PBEsol ΔSCF on r2SCAN+rVV10 geometries run on clean β-Ga₂O₃(010) slab, surface Ga atom (bonded to 3 O, and to N of the adsorbate; 0.1 Å above the adsorbate-free surface's top heavy atom) beside the adsorbed product of the step SiMe3(NMe2) → SiMe3* + NMe2*, adsorbate coverage of 0.73 per nm² (remark: its lab check passed, but had no case like this; the surface is metastable, as it has a lower form; its calibration, in a metal, may not carry over; the product may have lower forms) finished: BE(Ga 2p3/2) relative to E_vac of the surface prior to adsorption (single-line experimental calibration) = 1123.47 eV
PBEsol ΔSCF on r2SCAN+rVV10 geometries run on pristine GaN(101̄0), surface Ga atom (bonded to 3 N, and to N of the adsorbate; 0.1 Å below the adsorbate-free surface's top heavy atom) beside intact adsorbed aniline, adsorbate coverage of 1.01 per nm² (remark: its lab check passed, but had no case like this; its calibration, in a metal, may not carry over) finished: BE(Ga 2p3/2) relative to E_vac of the surface prior to adsorption (single-line experimental calibration) = 1121.79 eV
HSE06 ΔSCF on r2SCAN+rVV10 geometries run on amorphous InGaZnO₄ bearing 6.9 OH groups per square nanometer, Ga atom (in C2H6Ga; bonded to 2 C, and to 2 O of the surface) of reacted GaMe3 (split into C2H6Ga (on O) and CH3 (on Ga)), adsorbate coverage of 0.86 per nm² (remark: its lab check passed, but had no case like this; one small patch, and a learned potential made the glass; the surface is metastable, as it has a lower form; its calibration, in a metal, may not carry over; other products may be lower) finished: BE(Ga 2p3/2) relative to E_vac of the surface prior to adsorption (single-line experimental calibration) = 1121.82 eV
RPBE ΔSCF on r2SCAN+rVV10 geometries run on gaseous tris(tert-butyl)gallium (Ga(tBu)3), Ga atom (bonded to 3 C), in the isolated-molecule limit (remark: its lab check passed, but lacked some of these elements; its calibration, in a metal, may not carry over) finished: Ga 2p3/2 binding energy (referenced to the vacuum level, calibrated to one measured line) = 1122.36 eV
r2SCAN ΔSCF on r2SCAN+rVV10 geometries run on pristine GaAs(110), surface Ga atom (bonded to 3 As, and to N of the adsorbate; 0.2 Å below the adsorbate-free surface's top heavy atom) beside intact adsorbed SiMe3(NMe2), adsorbate coverage of 0.74 per nm² (remark: its lab check passed, but had no case like this; its calibration, in a metal, may not carry over) finished: BE(Ga 2p3/2) relative to E_vac of the surface prior to adsorption (single-line experimental calibration) = 1121.93 eV
HSE06 ΔSCF on r2SCAN+rVV10 geometries run on low-cristobalite SiO₂ (101) facet terminated by single silanols at 4.9/nm², Ga atom (in C2H6Ga; bonded to 2 C, and to 2 O of the surface) of the adsorbed product of the step O-H* + GaMe3 → O-GaMe2* + CH4, adsorbate coverage of 0.61 per nm² (remark: its lab check passed, but had no case like this; its calibration, in a metal, may not carry over; the product may have lower forms) finished: BE(Ga 2p3/2) relative to E_vac of the surface prior to adsorption (single-line experimental calibration) = 1123.00 eV